Simulation summary

Task: estimate the PET-OMAD-S+D3(BJ) (machine-learned potential) result for Hg4GaVO8 (F222) (remark: without LO-TO splitting).
Answer: top optical phonon 832 cm⁻¹

Q: What does LDA give for costibite CoSbS (Pmn21)?
A: The density of states within about 0.2 eV of the Fermi level is 0.179 states/eV per atom.

Q: What does MACE-MPA-0 (machine-learned potential) give for Y2ScTaO7 (Cmmm) (remark: without LO-TO splitting)?
A: The top optical phonon is 790 cm⁻¹.

Q: What does AM05 give for La5Si3 (I4/mcm) (+3.6% shear deformation between [100] and [001])?
A: The density of states within about 0.4 eV of the Fermi level is 0.937 states/eV per atom.